DFT results

Calculations on Pb4MgSe5 [C2/m, #12] with HSE06 yield an a-axis lattice constant of 14.21 angstrom, a b lattice parameter of 4.265 angstrom, a c-axis length of 10.52 angstrom, a crystallographic density Dx of 7.486 g/cc, a mean nearest-neighbor separation of 2.904 angstrom and a β angle of the conventional unit cell of 119.7 deg.